First-principles data

Within PBE+D3(BJ), ordered In₀.₅Al₀.₅Sb (P3m1, No. 156) is found to have a volume of 32 Å³ per atom. Cd₃WS₆ (Fm-3m, No. 225) was studied in PET-OMAD-S (machine-learned potential), where its lowest optical phonon at the zone centre (negative if imaginary) equals -195.6 cm⁻¹. Within MACE-MPA-0 (machine-learned potential), ordered InP₀.₂As₀.₈ (Cm, No. 8) is found to have a volume of 29 Å³ per atom. Within PBE+D3(BJ), In₂SbBr (P-6m2, No. 187) (at 2 GPa) is found to have a density of 6.765 g/cm³, a mean distance to the nearest neighbour of 2.969 Å, a shortest distance from Sb to its first shell of neighbours of 3.069 Å, a longest distance from Sb to its first shell of neighbours of 3.069 Å and a change in volume of -35.13 %. Within DFT (PBE), ordered Mg₀.₅Zn₀.₅Se (P3m1, No. 156) (+2.4% biaxial strain in the (0001) plane) is found to have a volume of 26 Å³ per atom. Within DFT (PBE), cadmium indium selenide (Fd-3m, No. 227) (on the lattice of CdIn2S4) is found to have a lowest optical phonon at the zone centre (negative if imaginary) of 11.12 cm⁻¹ and a birefringence (extraordinary less ordinary index) of 0.000. PtNi₃Al₄ (P4/mmm, No. 123) (+2.4% biaxial strain in the (001) plane) was studied in DFT (LDA), where its density of states at the Fermi level equals 0.380 states/eV per atom. La₂AlNiO₆ (P4/mmm, No. 123) (-1% biaxial strain in the (001) plane) was studied in DFT (PBEsol), where its calculated band gap equals 0.0 eV. La₂Pd₂ZnSn (Pc, No. 7) was studied in DFT (r2SCAN), where its density of states within about 0.4 eV of the Fermi level equals 0.615 states/eV per atom. Within DFT (PBEsol), KCu₄Se₃ (P4/mmm, No. 123) is found to have a density of states within about 0.2 eV of the Fermi level of 0.393 states/eV per atom. Within DFT (LDA), RuFe (Pm-3m, No. 221) is found to have a density of states within about 0.2 eV of the Fermi level of 1.256 states/eV per atom, a mean Fermi velocity of 4.274 10⁵ m/s, a spin polarisation near the Fermi level of -32.42 %, a shear modulus (Hill average) of 92.03 GPa, a Young's modulus (Hill average) of 248.7 GPa and an elastic constant C11 of 320.4 GPa. Within DFT (PBE), Li₂HfWO₆ (C2, No. 5) (-1.6% uniaxial strain along [001]) (remark: doubtful) is found to have an electron effective mass of 2.51 electron masses.